Calculated properties

| Crystal | Case | Functional | Remark | Vertical ionization energy [eV] | Adiabatic ionization energy [eV] |
|---|---|---|---|---|---|
| gaseous GeH3Ph | name: phenylgermane | CCSD(T)//ωB97X-D3(BJ) | not checked against measurements | 9.30 | 9.05 |